Computed values

With rev-vdW-DF2, we obtain for FeI2 (iron(II) iodide) (space group #164) a density of states within about 0.4 eV of the Fermi level of 1.058 states/eV per atom and a largest spin moment on one atom of 3.339 μB. Experiment gives it an ordered moment of 3.7 μB (CdI2 type, for Fe).
With PBE+D4, we obtain for CuO (cupric oxide) (space group #186) a density of states within about 0.4 eV of the Fermi level of 1.107 states/eV per atom and a spin polarisation near the Fermi level of -8.66 %.
Calculations on ordered VTa0.5Nb0.5O4 (space group #44) (ε_[010] = -1.6%, uniaxial) with DFT-PBE yield a density of states within about 0.4 eV of the Fermi level of 0.376 states/eV per atom, a spin polarisation near the Fermi level of 93.55 %, a largest spin moment on one atom of 1.754 μB, an energy relative to the unstrained cell of 3.780 meV/atom and a uniaxial stress, positive in tension of -6.449 GPa.
Calculations on ordered W0.5Mo0.5S2 (space group #6) (-2.4% equibiaxial strain in (001)) with DFT-PBEsol yield a density of states within about 0.4 eV of the Fermi level of 0.294 states/eV per atom.
With DFT (r2SCAN), we obtain for ZrTaC2 (space group #156) a density of states within about 0.4 eV of the Fermi level of 0.251 states/eV per atom.
With DFT (r2SCAN), we obtain for CoCu2Au3In6 (space group #10) a density of states within about 0.4 eV of the Fermi level of 0.399 states/eV per atom.
Calculations on GaAlBAs3 (space group Cm) with rev-vdW-DF2 yield a density of states within about 0.4 eV of the Fermi level of 0.039 states/eV per atom.
With DFT-PBE, we obtain for Bi2Se (space group #164) (+3% equibiaxial strain in (10-10)) (remark: doubtful) a density of states within about 0.4 eV of the Fermi level of 0.460 states/eV per atom and an energy relative to the unstrained cell of 8.380 meV/atom.
With WC, we obtain for TiNbAlC (space group #164) (ordering with P-3m1 symmetry, 0% of pairs unlike) a density of states within about 0.4 eV of the Fermi level of 0.354 states/eV per atom.
With DFT-PBEsol, we obtain for antiperovskite Mn3GaC (space group #221) (nonmagnetic calculation) a density of states within about 0.4 eV of the Fermi level of 1.525 states/eV per atom and an energy relative to the ferromagnetic start of 136.3 meV per Mn atom.
Calculations on ordered Sn0.25Ge0.25Si0.5Se2 (space group #143) with DFT-PBE yield a density of states within about 0.4 eV of the Fermi level of 0.332 states/eV per atom.
With TPSS, we obtain for FeGeSi (space group Fmmm) a density of states within about 0.4 eV of the Fermi level of 0.384 states/eV per atom and a largest spin moment on one atom of 1.184 μB.
Calculations on HfMoCN (space group #174) (under an applied pressure of 12 GPa) with LAK yield a density of states within about 0.4 eV of the Fermi level of 0.272 states/eV per atom.
Calculations on Au3Al2GaSe6 (space group #8) with DFT-PBEsol yield a density of states within about 0.4 eV of the Fermi level of 0.264 states/eV per atom.
With DFT-PBE, we obtain for Zr2CN (space group R-3m) a density of states within about 0.4 eV of the Fermi level of 0.257 states/eV per atom and an energy relative to the P-3m1 order of -29.86 meV/atom.
Calculations on Zr4Co7Ge6 (space group #229) (ε_[110] = +0.5%, uniaxial) with DFT-PBE yield a density of states within about 0.4 eV of the Fermi level of 0.549 states/eV per atom, an energy relative to the unstrained cell of 0.272 meV/atom and a uniaxial stress, positive in tension of 1.288 GPa.